Simulation summary

formula, symmetry, functional, result
orthorhombic Al₅TiZr₆, #71, r2SCAN, mean Bader charge (Zr) 0.66 e; mean Bader charge (Ti) 0.50 e; mean Bader charge (Al) -0.90 e
monoclinic HfGd₂O₅, #15, r2SCAN, magnetic moment 0.00 μB/atom
Zr2Nb3W, R-3m, r2SCAN, formation energy 0.02 eV/atom
orthorhombic Ga₂Ag₁₀Ba, #69, r2SCAN, "electrons per atom (filled shells, Ga 4p) 2.7; band centre from the Fermi level (filled shells, Ga 4p) -3.41 eV"